NiMnO2 (Cmmm, no. 65) by SevenNet-0 (machine-learned potential) => maximum zone-centre phonon frequency ω_max of the modelled cell 425.5 cm⁻¹
Cd3PbSe3S (Cm, no. 8) by r2SCAN => maximum zone-centre phonon frequency ω_max of the modelled cell 273.6 cm⁻¹, ΔH_mix relative to PbCd3Se4 (I-42m) and PbCd3S4 (I-42m) -1.806 meV per atom
Mn2SrBa2O8 (R-3m, no. 166) by HSE06 => maximum zone-centre phonon frequency ω_max of the modelled cell 894.9 cm⁻¹, max. atomic spin moment ms 1.621 Bohr magnetons
Nb2C (P-3m1, no. 164) by PET-MAD-S 1.6 (machine-learned potential) => maximum zone-centre phonon frequency ω_max of the modelled cell 615.1 cm⁻¹
Ca3Cd2Se4Te (Cm) by PBEsol => maximum zone-centre phonon frequency ω_max of the modelled cell 201.9 cm⁻¹
Pb3Sn5O12 (P1, no. 1) by r2SCAN => maximum zone-centre phonon frequency ω_max of the modelled cell 624.1 cm⁻¹, ΔH_mix relative to Pb2O3 (P21/c) and Sn2O3 (P21/c) 63.17 meV per atom
La3H2FCl6 (Cm) by r2SCAN+D3(BJ) => maximum zone-centre phonon frequency ω_max of the modelled cell 1113 cm⁻¹, ΔH_mix relative to LaHCl2 (R3m) and LaFCl2 (R3m) 1.748 meV per atom
TaV3Pt4Al4 (P-43m) by HSE06 => maximum zone-centre phonon frequency ω_max of the modelled cell 361.8 cm⁻¹, ΔH_mix relative to TaPtAl (F-43m) and VPtAl (F-43m) 12.62 meV per atom
TaInO4 (P21/c, no. 14) by PBEsol => maximum zone-centre phonon frequency ω_max of the modelled cell 836.1 cm⁻¹
GaAl7Ca2O14 (P1, no. 1) by PBEsol => maximum zone-centre phonon frequency ω_max of the modelled cell 914.4 cm⁻¹, ΔH_mix relative to CaGa4O7 (C2/c) and CaAl4O7 (C2/c) 1.309 meV per atom
AgScF4 (P4/mmm, no. 123) by r2SCAN+D3(BJ)-ATM => maximum zone-centre phonon frequency ω_max of the modelled cell 493.5 cm⁻¹
Ta2O5 (C2/m, no. 12) by rVV10 => maximum zone-centre phonon frequency ω_max of the modelled cell 887.5 cm⁻¹
CdLi2I4 (Cmmm, no. 65) by r2SCAN => maximum zone-centre phonon frequency ω_max of the modelled cell 258.1 cm⁻¹
Al2MgO4 spinel (Fd-3m, no. 227) by r2SCAN+D3(BJ) => maximum zone-centre phonon frequency ω_max of the modelled cell 777.9 cm⁻¹
In2AlGaTe4 (Cm) by r2SCAN => maximum zone-centre phonon frequency ω_max of the modelled cell 333.3 cm⁻¹, ΔH_mix relative to InAlTe2 (Cm) and InGaTe2 (Cm) 0.987 meV per atom
ScS2 (C2/m, no. 12) by PBEsol => maximum zone-centre phonon frequency ω_max of the modelled cell 515.7 cm⁻¹
Cu4Cs4Te3Se (Cm, no. 8) by HSE06 => maximum zone-centre phonon frequency ω_max of the modelled cell 297.5 cm⁻¹, ΔH_mix relative to CsCuSe (Cmcm) and CsCuTe (Cmcm) 3.464 meV per atom
BeSe (P42/mnm, no. 136) by WC => maximum zone-centre phonon frequency ω_max of the modelled cell 564.8 cm⁻¹
Bi2TeSe2 (C2/m, no. 12) by rVV10 => maximum zone-centre phonon frequency ω_max of the modelled cell 156.9 cm⁻¹, ΔH_mix relative to Bi2Te3 (R-3m) and Bi2Se3 (R-3m) -6.038 meV per atom
TaBaNO2 (P4mm, no. 99) by PBEsol => maximum zone-centre phonon frequency ω_max of the modelled cell 903.4 cm⁻¹
In4Ge2TeS (I-4, no. 82) by r2SCAN => maximum zone-centre phonon frequency ω_max of the modelled cell 244.1 cm⁻¹, ΔH_mix relative to In2GeTe (I-42d) and In2GeS (I-42d) 16.79 meV per atom
ScRbF2Br2 (P4/mmm, no. 123) by r2SCAN+D3(BJ) => maximum zone-centre phonon frequency ω_max of the modelled cell 564.5 cm⁻¹
ZnScRbCl6 (P312, no. 149) by HSE06 => maximum zone-centre phonon frequency ω_max of the modelled cell 321.5 cm⁻¹
Sc2CCl2 (R-3m, no. 166) by r2SCAN+D3(BJ) => maximum zone-centre phonon frequency ω_max of the modelled cell 609.0 cm⁻¹